Simulation summary

1. La$_{3}$GaO (space group C2/m), neutral La vacancy (V$_{La}$) (15-fold site), supercell size: 30 atoms, reference: pure elements: HSE06 (remark: doubtful: it includes the strain energy of another functional's geometry) formation energy 2.42 eV
2. SnSi4C (space group Cm): HSE06 density of states within about 0.4 eV of the Fermi level 0.084 states/eV per atom
3. NbPdSi (space group Pnma), (110)-oriented surface, 6.5-Å-thick slab: HSE06 (remark: doubtful: it includes the strain energy of another functional's geometry) surface energy 2.37 J/m2
4. EuPd3 (space group Pm-3m), (111) surface, 7.1 Å film: HSEsol spin polarisation near the Fermi level 0.02 %, largest spin moment on one atom 6.934 μB
5. Fe$_{8}$Co$_{6}$MnNi (space group Fmmm): MEAM (force field) bulk modulus 203 GPa
6. Ce$_{2}$InGe$_{2}$ (space group P4/mbm): PBEsol+SOC density of states within about 0.4 eV of the Fermi level 3.017 states/eV per atom, largest spin moment on one atom 0.533 μB, largest orbital moment on one atom, in size 0.503 μB
7. V$_{2}$AuS$_{4}$ (space group Imm2), (110)-oriented surface, 15.3-Å-thick slab: r²SCAN+SOC (remark: doubtful: it includes the strain energy of another functional's geometry) surface energy 0.93 J/m2
8. Sr$_{3}$Co$_{2}$O$_{4}$Cl$_{2}$, slab cut parallel to the (101) plane, approximately 8 Å thick: HSE06 largest spin moment on one atom 2.517 μB
9. Zr$_{4}$MoIn$_{3}$ (space group P4/mmm), neutral Mo self-interstitial (Mo$_{i}$), calculated in a cell of 32 atoms: HSE12s density of states within about 0.4 eV of the Fermi level 0.463 states/eV per atom
10. La2PtZn3Ga4 (space group P-4m2), neutral Zn vacancy (5-fold site), 40-atom cell: PBEsol density of states within about 0.4 eV of the Fermi level 0.496 states/eV per atom
11. Sr2SnI6 (space group R-3m), neutral H interstitial, 36-atom cell: HSE06+D3(BJ) calculated widest gap near the Fermi level 1.752 eV, calculated gap between filled and empty levels 1.752 eV, net spin moment of the cell 1 μB, largest spin moment on one atom 0.471 μB
12. Nb$_{8}$Mo (space group I4/mmm), (100)-oriented surface, 9.8-Å-thick slab: HSE06 density of states within about 0.2 eV of the Fermi level 0.831 states/eV per atom